Simulation summary

formula & space group & system & functional & remark & E_surf [J/m²] \\
\hline
Tl5SrTiNbSe8(013) & #18 & - & r²SCAN+rVV10 & - & 0.3 \\
Cu2CdSiSeS3 & Cm & (001) surface & r²SCAN+rVV10 & may be polar & 1.2 \\
IrPtSb3(2-1-13) & #148 & - & r²SCAN & - & 0.8 \\
ReRuOsB6(001) & #40 & - & r²SCAN & - & 3.0 \\
BaSnGe(010) & #62 & - & r²SCAN & - & 0.4 \\
Sr2AlRhO6(11-21) & #194 & - & r²SCAN & perhaps lowered by a distortion & 1.1 \\
Re6OsIr & Pmm2 & (021) surface & r²SCAN & - & 3.2 \\
La9Cu4Pd5O18 & P4/mmm & (001) surface & r²SCAN & - & 0.3 \\
Lu2Sc2SiBiTe2(101) & #12 & - & r²SCAN & - & 0.6 \\
strontium dithionate(10-11) & #166 & terminated at a different atomic plane & r²SCAN & perhaps lowered by a distortion & 0.8 \\
BiV3O9(111) & #12 & - & r²SCAN+rVV10 & - & 0.5 \\
Al3BS6(10-10) & #173 & - & r²SCAN & - & 0.5 \\
Sr2ZrO4(100) & #61 & - & r²SCAN & - & 1.0 \\
Bi4WO8Te(100) & #46 & - & r²SCAN & may be polar & 1.1 \\
2H-molybdenum(IV) selenide(0001) & - & - & r²SCAN+rVV10 & - & 0.2 \\
SrSnTeO6(10-11) & #149 & - & r²SCAN & may be polar & 1.1 \\
CaY4BiSe4(001) & #87 & - & r²SCAN+rVV10 & - & 0.6 \\
Rb3ReO5(101) & #113 & - & r²SCAN & perhaps lowered by a distortion & 0.3 \\
PbSn2O6(211) & #60 & - & r²SCAN & - & 1.4 \\
PtHfS4(001) & #10 & - & r²SCAN+rVV10 & - & 0.1 \\
MgBe3GeN4(10-12) & #156 & - & r²SCAN & may be polar & 1.4 \\
Ti2NbZnB4(0001) & #187 & - & r²SCAN & - & 1.8 \\
BaPt3Ge2 & P6/mmm & (10-11) surface & r²SCAN & - & 0.4 \\
Ba2AuP(331) & #225 & - & r²SCAN+rVV10 & - & 0.7 \\